Calculated properties

compound, case, method, remark, energy change on adsorption of the intact reactant (negative if bound) [eV], reaction energy from separated reactants to separated products [eV], ΔEr for the most favorable site identified (isolated reactants → isolated products) [eV], reaction energy from separated reactants to adsorbed products [eV]
(0001) surface of β-Si3N4 terminated by OH (6.0 nm⁻²) and NH (6.0 nm⁻²), "etch step (*N)SiF3 + HF(g) → *NH + SiF4(g) (HF breaking the last Si-N back bond, with a neighbouring group of the surface as the proton's relay; once the site has reacted with 2 HF), lateral cell size: 1.50 nm²", r2SCAN+rVV10, "not checked against measurements; the surface is metastable, as it has a lower form", -0.67, -0.53, -0.71, -0.94